Simulation summary

At the DFT (r2SCAN) level, a boron substitutional adjacent to a nitrogen substitutional in Si (overall spin moment 0 μB when the defect charge is 0, 1 μB when it is -1) (remark: this method missed its lab check) shows a (0/−1) charge transition level above the VBM of 0.66 eV and a (0/−1) charge transition level below the CBM of 0.11 eV.
At the hybrid DFT (HSE06) level, scandium substituting for niobium in ferroelectric LiNbO3 (remark: less sure for a partly filled d or f shell; the carriers may be the host's own; a charge may not be stable; the host's gap is unsure) shows a (+4/+2) charge transition level above the VBM of 0.82 eV and a (+4/+2) charge transition level below the CBM of 4.31 eV.
At the DD-RSH-CAM level, tungsten substituting for aluminum in GaAlSb2 in #115 (alloy with ordered site occupancies) (remark: spin-orbit coupling matters here, and is left out; less sure for a partly filled d or f shell) shows a (+1/0) charge transition level above the VBM of 0.58 eV and a (+1/0) charge transition level below the CBM of 0.58 eV.
According to r2SCAN+rVV10, OH on S's site in free-standing monolayer MoSSe (Janus 2H) (remark: depends on the cell's size; such values missed their lab check) has a (0/−1) charge transition level above the VBM of 1.85 eV, a (0/−1) charge transition level below the CBM of -0.19 eV and a (0/-1) charge transition level relative to the vacuum level of -4.03 eV.
According to DD-RSH-CAM, rhodium substituting for calcium in cubic CaF2 (remark: less sure for a partly filled d or f shell; a charge may not be stable; the host's gap may be too wide) has a (−2/−3) charge transition level above the VBM of 12.22 eV, a (−2/−3) charge transition level below the CBM of 1.12 eV, a (−3/−4) charge transition level above the VBM of 12.26 eV and a (−3/−4) charge transition level below the CBM of 1.09 eV.
According to DD-r2SCAN, calcium substituting for aluminum adjacent to zinc substituting for aluminum in alpha-Al2O3 (ground-state configuration in each charge state) (remark: the pair may not be bound; its two charges lie on unlike sites or axes; not checked against measurements) has a (−1/−2) charge transition level above the VBM of 2.92 eV, a linear pressure coefficient of ε(-1/-2) − E_VBM of 15 meV/GPa and a pressure coefficient of EC − ε(-1/-2) of 35 meV/GPa.
At the DD-r2SCAN level, a phosphorus-on-indium antisite adjacent to tin substituting for indium in InP (ground-state configuration in each charge state) (remark: the pair may not be bound) shows a (+2/+1) charge transition level above the VBM of 0.68 eV, a linear pressure coefficient of ε(+2/+1) − E_VBM of -16 meV/GPa and a pressure coefficient of EC − ε(+2/+1) of 104 meV/GPa.
According to DD-r2SCAN, gallium substituting for magnesium adjacent to nitrogen substituting for oxygen in MgO (ground-state configuration in each charge state) (remark: not checked against measurements) has a (+1/0) charge transition level above the VBM of 2.80 eV, a linear pressure coefficient of ε(+1/0) − E_VBM of -2 meV/GPa and a pressure coefficient of EC − ε(+1/0) of 67 meV/GPa.
At the DD-PBE0 on r2SCAN geometries level, an Ru atom inserted into amorphous La2O3 (ensemble mean over amorphous models, lowest-energy site in each) (remark: not checked against measurements; a learned potential made the glass; charge or spin leaves the guest in some cells) shows a (+1/0) charge transition level above the VBM of 3.80 eV.
At the hybrid DFT (HSE06) level, molybdenum substituting for zinc in Zn4SeS3 in #215 (alloy with ordered site occupancies) (remark: less sure for a partly filled d or f shell; the host's gap may be too narrow) shows a (+2/+1) charge transition level above the VBM of 1.03 eV, a (+2/+1) charge transition level below the CBM of 2.01 eV, a (+1/0) charge transition level above the VBM of 1.77 eV, a (+1/0) charge transition level below the CBM of 1.26 eV, a (0/−1) charge transition level above the VBM of 2.62 eV and a (0/−1) charge transition level below the CBM of 0.41 eV.
At the rev-vdW-DF2 level, C on S's site beside C on S's site in the same plane in free-standing monolayer 2H-WS2 (remark: such values missed their lab check) shows a (0/−1) charge transition level above the VBM of 1.14 eV, a (0/−1) charge transition level below the CBM of 0.72 eV, a (0/-1) charge transition level relative to the vacuum level of -4.79 eV, a (−1/−2) charge transition level above the VBM of 2.27 eV, a (−1/−2) charge transition level below the CBM of -0.41 eV and a (-1/-2) charge transition level relative to the vacuum level of -3.66 eV.
At the PBEsol on r2SCAN geometries level, densified glassy SiO2 with a single Ga interstitial (ensemble mean over amorphous models, lowest-energy site in each) (remark: not checked against measurements; the glass is a bond-switching model) shows a (+3/+1) charge transition level above the VBM of 0.60 eV and a (+1/0) charge transition level above the VBM of 4.44 eV.
According to DD-r2SCAN, carbon substituting for oxygen adjacent to chlorine substituting for oxygen in monoclinic ZrO2 (ground-state configuration in each charge state) (remark: not checked against measurements) has a (−1/−2) charge transition level above the VBM of 5.52 eV, a linear pressure coefficient of ε(-1/-2) − E_VBM of -80 meV/GPa and a pressure coefficient of EC − ε(-1/-2) of 81 meV/GPa.
At the DD-r2SCAN level, Cu on Ge's site in rutile GeO2 in P42/mnm (net spin 3 μB at charge 0 and 2 μB at charge -1) shows a (0/−1) charge transition level above the VBM of 1.02 eV and a (0/−1) charge transition level below the CBM of 3.98 eV.
According to DD-r2SCAN, vanadium (V, which isn't a vacancy) on Zn's site in wurtzite ZnO in P63mc (in its lowest form at each charge) (remark: not checked against measurements) has a (+3/+2) charge transition level above the VBM of 0.82 eV, a linear pressure coefficient of ε(+3/+2) − E_VBM of -49 meV/GPa and a pressure coefficient of EC − ε(+3/+2) of 65 meV/GPa.
According to hybrid DFT (HSE06), the phosphorus interstitial in rhombohedral BaTiO3 (remark: a lower state may be missing; an unsure finite-size correction; the host's gap is unsure; this method missed its lab check) has a (+5/+3) charge transition level above the VBM of 1.88 eV and a (+5/+3) charge transition level below the CBM of 2.28 eV.